Relaxed structures from a DFT study of V on B's site at the perfect screw dislocation in BN (F-43m)

They can include metastable forms and reference structures, such as a clean host or a free molecule. Learned potentials proposed many of the starting structures, and made any amorphous part.

The defect in the dipole's cell (B287N288V, net moment 2 μB), relaxed in r2SCAN:
576
Lattice="13.5706 -12.5353 1.2763 13.1723 12.5353 -1.2763 0 0 10.2107" pbc="T T T"
N 7.887 5.989 -0.597
B 9.378 6.496 -0.473
N 10.877 3.887 -0.351
N 16.78 6.047 -0.364
B 18.264 6.567 -0.439
N 9.381 8.043 -0.448
N 15.313 3.941 -0.28
B 12.351 4.422 -0.311
B 16.777 4.497 -0.341
N 12.346 5.986 -0.335
B 13.819 6.525 -0.313
N 13.813 8.088 -0.286
B 10.856 8.577 -0.337
B 15.282 8.628 -0.281
N 10.855 10.132 -0.252
N 13.868 1.826 -0.157
B 15.322 2.374 -0.202
N 15.265 10.193 -0.202
B 12.308 10.679 -0.171
N 12.466 -0.29 0.033
N 16.714 -0.308 0.041
B 9.503 0.194 0.01
B 25.108 0.225 0.003
B 2.741 0.287 0.022
B 13.901 0.255 -0.016
V 18.439 0.371 0.129
B 16.895 -1.83 0.204
N 8.15 -0.385 0.244
B 7.047 0.388 0.244
N 2.707 1.853 0.167
N 11.044 -2.4 0.253
B 4.158 2.398 0.252
N 4.16 3.952 0.343
B 19.957 -3.906 0.525
N 19.971 -2.344 0.504
B 8.083 -1.858 0.479
N 7.129 1.864 0.509
B 22.034 2.318 0.459
N 22.009 3.887 0.502
B 5.638 4.474 0.462
B 7.134 6.527 0.613
B 6.576 -3.894 0.762
N 6.572 -2.333 0.811
B 21.487 -1.877 0.803
N 20.466 1.824 0.768
B 8.649 2.33 0.796
N 8.64 3.891 0.768
B 19.011 4.496 0.811
N 10.123 5.969 0.849
N 19.013 6.04 0.79
N 5.088 -4.412 0.86
N 17.516 3.997 0.94
B 10.129 4.41 0.868
B 11.602 6.501 0.922
B 16.035 6.556 0.938
N 11.599 8.06 0.95
N 21.596 -0.41 1.005
B 17.51 2.458 0.995
N 13.099 3.908 0.997
B 14.567 4.45 0.989
N 14.563 6.014 0.963
N 16.031 8.116 0.962
B 13.068 8.6 1.002
B 3.551 -1.803 1.081
B 20.491 0.333 1.143
N 11.657 1.798 1.08
N 16.073 1.857 1.095
B 13.114 2.341 1.079
N 13.056 10.164 1.082
B 14.51 10.708 1.118
N 25.856 -0.289 1.243
B 22.916 0.185 1.248
N 10.286 -0.32 1.344
N 14.638 -0.266 1.321
N 3.497 -0.232 1.251
B 11.71 0.224 1.268
B 0.549 0.257 1.291
B 4.921 0.324 1.332
B 16.069 0.268 1.264
B 14.696 -1.841 1.442
N 11.866 -10.735 1.468
B 13.321 -10.194 1.47
N 13.244 -2.378 1.475
B 10.296 -1.879 1.526
N 4.905 1.879 1.526
N 13.302 -8.629 1.553
B 14.77 -8.09 1.56
N 14.763 -6.529 1.589
B 11.798 -6.036 1.631
B 16.238 -5.994 1.616
N 11.793 -4.477 1.605
N 16.231 -4.435 1.596
B 13.261 -3.942 1.553
B 17.711 -3.903 1.642
N 17.704 -2.34 1.577
N 22.801 1.774 1.588
B 10.328 -8.126 1.682
N 10.319 -6.565 1.704
N 8.835 -2.418 1.7
B 19.234 -1.865 1.7
N 19.279 -0.34 1.652
B 6.365 2.409 1.711
N 19.213 -6.513 1.764
B 8.829 -3.949 1.771
N 6.388 3.943 1.787
B 7.332 -5.992 1.943
N 20.709 -4.457 1.889
B 21.254 4.435 1.867
N 7.331 -4.44 1.953
N 19.756 3.942 2.033
B 7.886 4.435 1.958
N 7.887 5.987 1.957
B 22.207 -3.962 2.066
N 22.219 -2.434 2.138
B 19.732 2.4 2.109
B 9.378 6.495 2.081
B 18.262 6.564 2.116
N 9.38 8.043 2.106
B 4.335 -3.891 2.196
B 5.786 -1.792 2.247
N 9.425 1.777 2.23
N 10.877 3.886 2.201
B 12.351 4.422 2.242
B 16.777 4.49 2.223
N 12.346 5.985 2.218
N 16.778 6.043 2.195
B 13.818 6.524 2.241
B 10.855 8.577 2.217
N 4.317 -2.323 2.277
B 23.677 -1.884 2.306
N 18.28 1.857 2.27
B 10.893 2.316 2.282
N 15.312 3.937 2.275
N 13.813 8.087 2.267
B 15.282 8.628 2.272
N 10.852 10.133 2.303
N 13.868 1.825 2.397
B 15.323 2.37 2.356
N 15.265 10.192 2.351
B 12.306 10.679 2.382
N 1.301 -0.26 2.527
N 23.674 -0.323 2.485
N 5.696 -0.205 2.532
B 13.897 0.253 2.546
N 12.463 -0.291 2.59
N 16.87 -0.252 2.596
B 9.503 0.194 2.563
B 25.095 0.224 2.562
B 2.741 0.286 2.575
B 18.315 0.272 2.609
N 14.075 -10.71 2.706
B 15.528 -10.167 2.743
B 12.495 -1.859 2.727
N 2.707 1.852 2.72
B 11.097 -10.219 2.819
N 15.516 -8.605 2.827
N 14.01 -4.454 2.841
B 15.48 -3.919 2.837
N 11.043 -2.402 2.807
N 15.46 -2.354 2.761
B 16.924 -1.823 2.762
N 8.15 -0.386 2.797
B 7.047 0.387 2.797
B 4.158 2.398 2.805
N 11.077 -8.649 2.901
B 12.552 -8.115 2.861
B 16.984 -8.067 2.883
N 12.544 -6.552 2.887
N 16.983 -6.511 2.915
B 14.017 -6.016 2.864
B 11.048 -3.958 2.892
N 4.159 3.951 2.896
B 9.573 -6.036 3.026
B 18.464 -5.988 2.994
N 9.573 -4.486 3.005
N 18.462 -4.434 2.981
B 8.083 -1.859 3.032
B 22.016 2.328 3.03
B 5.638 4.472 3.016
N 8.082 -6.543 3.15
B 19.958 -3.932 3.097
N 19.959 -2.386 3.069
N 7.129 1.863 3.062
N 22.008 3.891 3.057
B 7.135 6.522 3.169
B 6.575 -3.897 3.314
N 20.492 1.859 3.32
B 8.649 2.329 3.349
N 8.64 3.89 3.321
N 19.01 6.029 3.34
N 5.087 -4.414 3.413
N 6.572 -2.335 3.364
B 21.466 -1.875 3.363
B 10.129 4.409 3.421
B 19.006 4.476 3.36
N 10.123 5.968 3.401
N 13.098 3.908 3.55
N 17.527 3.952 3.475
B 14.566 4.448 3.542
N 14.562 6.012 3.515
B 11.602 6.5 3.474
B 16.035 6.554 3.491
N 11.599 8.06 3.502
N 16.03 8.115 3.515
B 3.551 -1.804 3.634
N 21.522 -0.394 3.574
B 20.41 0.374 3.598
N 11.657 1.798 3.633
B 13.114 2.341 3.632
B 17.519 2.392 3.566
B 13.068 8.6 3.554
N 13.056 10.164 3.634
N 16.072 1.849 3.653
B 14.51 10.709 3.67
N 25.849 -0.289 3.797
N 3.497 -0.233 3.804
B 11.709 0.224 3.822
B 22.877 0.19 3.81
B 0.546 0.257 3.844
B 16.103 0.277 3.816
N 10.285 -0.32 3.897
N 14.662 -0.265 3.858
N 19.062 -0.219 3.937
B 4.921 0.324 3.885
N 11.86 -10.738 4.021
B 13.318 -10.195 4.023
N 13.248 -2.376 4.026
B 14.703 -1.834 3.991
N 13.3 -8.629 4.105
B 14.769 -8.091 4.113
N 14.763 -6.529 4.142
N 16.23 -4.433 4.149
B 13.263 -3.939 4.105
N 17.689 -2.338 4.122
B 10.295 -1.88 4.079
N 22.797 1.776 4.145
N 4.905 1.879 4.079
B 10.326 -8.125 4.235
B 11.798 -6.036 4.184
B 16.237 -5.994 4.168
N 11.794 -4.477 4.158
B 17.708 -3.907 4.195
B 19.166 -1.82 4.18
N 10.319 -6.565 4.257
N 19.213 -6.515 4.319
B 8.828 -3.951 4.323
N 8.835 -2.42 4.253
B 6.365 2.408 4.264
N 6.388 3.942 4.34
N 20.708 -4.463 4.444
B 21.253 4.44 4.421
B 7.328 -6 4.495
N 7.329 -4.444 4.505
B 7.886 4.434 4.511
N 7.887 5.986 4.509
B 22.206 -3.959 4.618
N 19.756 3.949 4.588
B 9.378 6.496 4.633
B 4.335 -3.892 4.749
N 22.212 -2.425 4.689
B 19.731 2.412 4.661
N 16.781 6.035 4.739
B 18.262 6.559 4.665
N 9.38 8.045 4.656
N 4.317 -2.323 4.83
B 5.786 -1.792 4.799
N 9.425 1.777 4.782
N 18.268 1.884 4.843
B 10.892 2.316 4.834
N 10.876 3.886 4.754
N 15.313 3.934 4.825
B 12.351 4.422 4.795
B 16.782 4.474 4.767
N 12.345 5.985 4.77
B 13.818 6.525 4.792
N 13.813 8.088 4.818
B 10.856 8.577 4.768
B 15.282 8.629 4.823
B 23.673 -1.881 4.858
N 13.869 1.825 4.948
B 15.323 2.369 4.91
N 10.853 10.134 4.852
N 15.265 10.193 4.902
B 12.307 10.68 4.933
N 23.659 -0.321 5.036
N 1.3 -0.259 5.079
N 12.469 -0.291 5.138
N 5.696 -0.205 5.085
N 16.853 -0.237 5.14
B 9.502 0.193 5.116
B 25.088 0.225 5.113
B 2.741 0.287 5.127
B 13.908 0.254 5.092
B 18.281 0.317 5.085
N 14.073 -10.711 5.258
B 15.527 -10.167 5.295
N 15.459 -2.35 5.313
B 12.498 -1.857 5.278
B 16.915 -1.811 5.31
N 8.149 -0.387 5.349
B 7.046 0.387 5.35
N 2.707 1.853 5.272
B 11.093 -10.22 5.372
N 15.515 -8.604 5.379
B 12.551 -8.115 5.413
B 16.984 -8.067 5.436
N 12.544 -6.552 5.439
B 14.017 -6.015 5.417
N 14.01 -4.453 5.393
B 11.049 -3.957 5.444
B 15.48 -3.916 5.39
N 11.044 -2.401 5.359
B 4.158 2.398 5.357
N 4.159 3.952 5.448
N 11.075 -8.649 5.453
N 16.983 -6.509 5.468
B 18.464 -5.986 5.546
N 18.461 -4.427 5.53
B 9.573 -6.034 5.579
N 9.573 -4.485 5.557
B 19.951 -3.914 5.634
N 19.945 -2.348 5.585
B 8.082 -1.859 5.584
N 7.129 1.863 5.615
B 22.018 2.333 5.581
N 22.01 3.896 5.609
B 5.638 4.473 5.568
N 8.082 -6.54 5.703
B 7.135 6.527 5.717
B 6.575 -3.898 5.866
N 6.572 -2.335 5.916
B 21.458 -1.863 5.912
N 20.498 1.868 5.861
B 8.649 2.329 5.901
N 8.64 3.89 5.873
B 19.006 4.485 5.911
N 19.011 6.035 5.892
N 5.087 -4.416 5.964
N 17.525 3.966 6.027
B 10.129 4.41 5.973
N 10.123 5.969 5.953
B 11.602 6.501 6.026
B 16.035 6.556 6.038
N 21.515 -0.385 6.14
B 20.408 0.389 6.124
B 17.524 2.41 6.114
N 13.098 3.908 6.101
B 14.566 4.449 6.093
N 14.562 6.014 6.066
N 11.6 8.06 6.053
N 16.031 8.116 6.064
B 13.068 8.601 6.106
B 3.551 -1.803 6.185
N 11.656 1.798 6.184
N 16.071 1.857 6.208
B 13.114 2.341 6.183
N 13.057 10.164 6.185
B 14.511 10.709 6.222
N 25.849 -0.289 6.346
N 10.285 -0.32 6.447
N 14.66 -0.261 6.409
N 3.497 -0.232 6.356
N 19.049 -0.197 6.375
B 11.71 0.224 6.371
B 22.876 0.195 6.371
B 0.546 0.257 6.394
B 4.921 0.325 6.437
B 16.099 0.286 6.364
B 14.702 -1.83 6.543
N 11.859 -10.737 6.574
B 13.317 -10.195 6.575
N 13.248 -2.374 6.578
B 10.295 -1.879 6.631
N 4.905 1.879 6.631
N 13.3 -8.629 6.657
B 14.769 -8.09 6.665
N 14.763 -6.528 6.694
B 11.799 -6.034 6.736
B 16.238 -5.992 6.721
N 11.795 -4.475 6.71
N 16.231 -4.429 6.7
B 13.264 -3.938 6.658
B 17.709 -3.901 6.746
N 17.687 -2.328 6.666
B 19.152 -1.796 6.688
N 22.799 1.781 6.7
B 10.327 -8.123 6.787
N 10.32 -6.563 6.809
N 8.835 -2.419 6.805
B 6.365 2.409 6.816
N 19.213 -6.512 6.87
B 8.828 -3.95 6.876
N 6.388 3.944 6.892
B 7.329 -5.996 7.048
N 20.708 -4.455 6.987
B 21.258 4.447 6.973
N 7.33 -4.442 7.057
N 19.76 3.959 7.137
B 7.886 4.436 7.063
N 7.887 5.99 7.06
B 22.207 -3.956 7.167
N 22.216 -2.423 7.236
B 19.738 2.423 7.206
B 9.378 6.497 7.184
B 18.263 6.568 7.216
N 9.381 8.045 7.207
B 4.335 -3.891 7.3
N 9.425 1.778 7.335
N 10.877 3.887 7.306
B 12.351 4.422 7.347
B 16.777 4.499 7.31
N 12.346 5.986 7.323
N 16.778 6.049 7.287
B 13.819 6.525 7.344
B 10.857 8.577 7.319
N 4.318 -2.322 7.382
B 23.678 -1.88 7.407
B 5.787 -1.792 7.352
N 18.273 1.901 7.384
B 10.893 2.317 7.386
N 15.311 3.941 7.376
N 13.814 8.088 7.371
B 15.282 8.629 7.375
N 10.857 10.134 7.403
N 13.866 1.827 7.499
B 15.32 2.373 7.461
N 15.266 10.193 7.455
B 12.31 10.68 7.484
N 1.302 -0.259 7.63
N 23.67 -0.319 7.586
N 5.696 -0.204 7.637
B 13.9 0.255 7.641
B 18.29 0.331 7.578
N 12.464 -0.29 7.688
N 16.86 -0.23 7.686
B 9.503 0.194 7.668
B 25.095 0.226 7.662
B 2.742 0.287 7.679
N 14.073 -10.71 7.81
B 15.528 -10.167 7.847
B 12.496 -1.857 7.829
N 2.707 1.853 7.824
B 11.095 -10.217 7.925
N 15.516 -8.604 7.931
N 14.011 -4.452 7.946
B 15.482 -3.914 7.943
N 11.044 -2.4 7.911
N 15.46 -2.347 7.865
B 16.918 -1.802 7.859
N 8.15 -0.385 7.902
B 7.047 0.388 7.902
B 4.158 2.399 7.91
N 11.078 -8.647 8.006
B 12.552 -8.114 7.966
B 16.985 -8.066 7.988
N 12.545 -6.551 7.991
N 16.984 -6.508 8.019
B 14.018 -6.014 7.969
B 11.049 -3.956 7.997
N 4.16 3.952 8
B 9.575 -6.031 8.131
B 18.465 -5.984 8.098
N 9.574 -4.483 8.109
N 18.463 -4.424 8.081
N 19.963 -2.363 8.132
B 8.083 -1.858 8.136
B 22.028 2.341 8.13
B 5.638 4.474 8.12
B 19.957 -3.914 8.182
N 7.129 1.864 8.167
N 22.018 3.904 8.161
N 8.084 -6.535 8.255
B 7.135 6.53 8.271
B 6.576 -3.894 8.418
N 20.518 1.883 8.4
N 8.64 3.891 8.425
N 19.014 6.045 8.443
N 5.088 -4.411 8.516
N 6.573 -2.333 8.469
B 21.476 -1.865 8.465
B 8.649 2.33 8.453
B 10.129 4.41 8.526
B 19.011 4.502 8.458
N 10.123 5.969 8.506
B 20.471 0.385 8.606
B 17.513 2.468 8.633
N 17.516 4.006 8.558
B 14.567 4.452 8.644
N 14.563 6.015 8.619
B 11.602 6.501 8.579
B 16.035 6.558 8.592
N 11.6 8.06 8.607
N 16.031 8.117 8.618
B 3.551 -1.803 8.738
N 21.564 -0.391 8.707
N 11.656 1.799 8.738
B 13.113 2.342 8.735
N 13.099 3.909 8.654
B 13.068 8.601 8.659
N 13.057 10.164 8.739
N 19.158 -0.229 8.757
N 16.071 1.863 8.757
B 14.511 10.709 8.775
N 25.857 -0.288 8.896
N 3.497 -0.232 8.909
B 11.71 0.225 8.924
B 22.903 0.19 8.93
B 0.55 0.257 8.945
B 16.087 0.278 8.911
N 10.286 -0.319 9.001
N 14.643 -0.261 8.951
B 4.921 0.325 8.99
N 11.862 -10.736 9.126
B 13.319 -10.194 9.128
N 13.245 -2.376 9.13
B 14.696 -1.835 9.094
N 13.301 -8.628 9.21
B 14.77 -8.09 9.218
N 14.764 -6.528 9.246
B 13.262 -3.94 9.21
N 17.691 -2.32 9.215
B 10.296 -1.878 9.184
B 19.164 -1.794 9.215
N 4.906 1.879 9.184
B 10.33 -8.119 9.339
B 11.8 -6.034 9.289
B 16.239 -5.992 9.273
N 11.795 -4.475 9.262
N 16.232 -4.429 9.253
B 17.713 -3.899 9.297
N 22.803 1.781 9.254
N 10.322 -6.56 9.362
N 19.214 -6.511 9.422
B 8.83 -3.947 9.428
N 8.836 -2.417 9.358
B 6.365 2.41 9.369
N 6.388 3.944 9.445
N 20.709 -4.453 9.542
B 21.266 4.459 9.524
B 7.333 -5.989 9.6
N 7.332 -4.437 9.61
B 7.886 4.436 9.615
B 22.21 -3.96 9.719
B 19.748 2.465 9.737
N 19.786 3.989 9.687
N 22.227 -2.433 9.788
B 4.336 -3.89 9.853
N 4.318 -2.322 9.935
B 5.787 -1.791 9.905
N 9.425 1.778 9.887
N 18.267 2.133 9.877
B 10.893 2.317 9.939
B 23.686 -1.883 9.959
N 23.697 -0.32 10.136
N 1.302 -0.259 10.184
N 5.696 -0.204 10.19
N 14.076 -10.71 10.363
B 15.529 -10.166 10.4
N 15.445 -2.376 10.422
B 12.496 -1.858 10.383
B 11.1 -10.216 10.478
N 15.517 -8.603 10.484
B 12.552 -8.114 10.519
B 16.985 -8.065 10.541
N 12.544 -6.553 10.544
B 14.016 -6.018 10.522
N 14.006 -4.46 10.499
B 11.05 -3.955 10.55
B 15.473 -3.926 10.497
N 11.079 -8.647 10.559
N 16.984 -6.508 10.572
N 18.464 -4.421 10.633
B 9.577 -6.028 10.684
B 18.466 -5.983 10.65
N 9.576 -4.481 10.663
N 8.091 -6.526 10.808
